crystal	space group	system	method	computed smallest valence-to-conduction band gap at the same k-point [eV]	measured
Ca2Cl2O2Zn	I4/mmm, No. 139	pressurized to 10 GPa	PBEsol	3.064	-
STe2Y2	P-6m2, No. 187	-	HSEsol	2.237	-
SnSSe	-	sheet, +1.5% uniaxial strain in its plane, at right angles to a shortest lattice vector	r2SCAN	1.669	-
LaNb2O8Y	P2, No. 3	+0.75% isotropic strain within the (100) plane	PBEsol	3.573	-
tetragonal Ge3Ru2	-	+1.5% biaxial (001) strain at constant perpendicular cell length	HSE06@PBE	0.747	unstrained Ge3Ru2 (tetragonal high-temperature phase, P-4c2): band gap 0.34 eV (high-temperature phase, gap derived from resistivity, resistivity vs temperature)
NaH	Fm-3m	+1% biaxial strain in the (001) plane	PBE	4.634	-
SnPBr	P3m1	on the lattice of SnAsBr	HSE06	1.707	-
AlAsGaSb	R3m, No. 160	-	HSE06@PBE	1.013	-